DFT results

Compound; System; Functional; Remark; Result
bare TiN(100) surface; "bis(ethylcyclopentadienyl)ruthenium adsorbed on a full inhibitor layer of methanesulfonic acid (bound by MeSO3H → CH3SO3* + ½ H2; 5.6 per nm²), less one molecule per cell,, supercell area of 1.78 nm²"; transition-state theory on r2SCAN+rVV10; "not checked against measurements; with estimated vibrations"; "Arrhenius activation energy of molecular desorption (250 °C) 0.77 eV; log10 of the prefactor of molecular desorption in s⁻¹ (250 °C) 18.2; log10 of the rate constant of molecular desorption in s⁻¹ (150 °C) 9.1; log10 of the rate constant of molecular desorption in s⁻¹ (250 °C) 10.9; log10 of the rate constant of molecular desorption in s⁻¹ (350 °C) 12.0"
amorphous HfO2 with 6.7×10¹⁴ OH/cm²; reaction O-H* + Mo(NMe2)4 → O-Mo(NMe2)3* + HNMe2 (Mo(NMe2)4 = tetrakis(dimethylamido)molybdenum), surface cell area 1.19 nm², p = 10 Pa; transition-state theory on optB88-vdW//r2SCAN+rVV10; "r2SCAN+rVV10 missed its lab check on sticking probabilities; a spin crossing wasn't calculated; its electronic state is in doubt; one patch of a glass that a learned potential made; the path was followed in a higher electronic state"; "log10 of the reverse rate constant in s⁻¹ (250 °C) 5.4; log10 of the reaction probability per collision (250 °C) -0.1"
bare Ru(0001) versus hydroxylated hexagonal La2O3(0001), with 10.0 OH per nm²; initial uptake of tricarbonyl(2,3-dimethylbutadiene)ruthenium with no inhibitor, partial pressure of the precursor: 10 Pa; transition-state theory on r2SCAN+rVV10 (no better than guessing on published processes); "this method missed its lab check on sticking probabilities; first steps on ideal surfaces, not a film's selectivity; the limits are for a further step that takes 1 s or no time; the slab has a lower form; this approach missed its lab check on selectivity; uptake on Ru(0001) may be too high"; "lower limit of log10 of the uptake rate on Ru(0001) over that on La2O3 (150 °C) 4.0; lower limit of log10 of the uptake rate on Ru(0001) over that on La2O3 (250 °C) 4.5; lower limit of log10 of the uptake rate on Ru(0001) over that on La2O3 (350 °C) 4.8; upper limit of log10 of the uptake rate on Ru(0001) over that on La2O3 (150 °C) 5.7; upper limit of log10 of the uptake rate on Ru(0001) over that on La2O3 (250 °C) 8.6; upper limit of log10 of the uptake rate on Ru(0001) over that on La2O3 (350 °C) 10.5"
Cu(110) (clean surface); "reaction [C4H9S]* + MoO2Cl2 → Cl* + [C4H9S]MoO2Cl at a full inhibitor layer of butanethiol (bound by BuSH → C4H9S* + ½ H2; 5.6 per nm²), surface cell area 1.08 nm², p = 10 Pa"; transition-state theory on optB88-vdW//r2SCAN+rVV10; "not checked against measurements; a lower path may exist; from a constrained structure, not a true saddle; the top may be a constrained point on the way into the layer; with estimated vibrations"; log10 of the rate constant of the reaction from the adsorbed state in s⁻¹ (400 °C) -7.5
Ru(0001) (clean surface); "H2 adsorbed on a full inhibitor layer of butyltrihydroxysilane (bound by Si(nBu)(OH)3 → SiC4H11O3* + ½ H2; 5.1 per nm²), surface cell area 1.57 nm², p = 10 Pa"; transition-state theory on optB88-vdW//r2SCAN+rVV10; r2SCAN+rVV10 missed its lab check on layers' densities and losses; log10 of the equilibrium fractional coverage by the intact molecule, ignoring reactions (250 °C) -10.6
bare W(110); "reaction Si(OH)(OtBu)3 → Si(OtBu)3* + OH* (Si(OH)(OtBu)3 = tris(tert-butoxy)(hydroxy)silane) at a full inhibitor layer of (dimethylamino)trimethylsilane (bound by SiMe3(NMe2) → SiC5H14N* + ½ H2; 2.0 per nm²), 1.48 nm² cell, gas at 10 Pa"; transition-state theory on rev-vdW-DF2//r2SCAN+rVV10; "not checked against measurements; a product has no bond to the surface, and might desorb; an unconfirmed saddle; its electronic state is in doubt; other bonds change too; with estimated vibrations"; "log10 of the net rate per site in s⁻¹, ignoring competing reactions (150 °C) -33.3; log10 of the net rate per site in s⁻¹, ignoring competing reactions (250 °C) -27.8; log10 of the net rate per site in s⁻¹, ignoring competing reactions (350 °C) -24.0"
bare Mo(110); "reaction [C5H14NSi]* + Si(OH)(OtBu)3 → OH* + [C5H14NSi]Si(OtBu)3* (Si(OH)(OtBu)3 = tris(tert-butoxy)(hydroxy)silane) at a full inhibitor layer of (dimethylamino)trimethylsilane (bound by SiMe3(NMe2) → SiC5H14N* + ½ H2; 2.0 per nm²), 1.54 nm² cell, gas at 10 Pa"; transition-state theory on r2SCAN+rVV10; "not checked against measurements; from a constrained structure, not a true saddle; with estimated vibrations"; "log10 of the prefactor of the reaction from the adsorbed state in s⁻¹ (250 °C) 12.2; log10 of the rate constant of the reaction from the adsorbed state in s⁻¹ (250 °C) -23.2"
bare NiAl(110) surface; reaction Hf(MeCp)2Me(OMe) → Hf(MeCp)2Me* + OMe* (Hf(MeCp)2Me(OMe) = methoxo(methyl)bis(methylcyclopentadienyl)hafnium), supercell area of 0.92 nm²; rev-vdW-DF2//r2SCAN+rVV10; not checked against measurements; reaction energy (from the separated reactants to the adsorbed products, with the surface annealed) -0.34 eV